Calculated properties

With PBEsol, we obtain for Bi3Tl3Se2STe3 (Cm) an average nearest-neighbor distance at the 6-coordinate Bi site of 3.025 Å. With r2SCAN+rVV10, we obtain for BiBr3 (C2/m) an average nearest-neighbor distance at the 6-coordinate Bi site of 2.875 Å.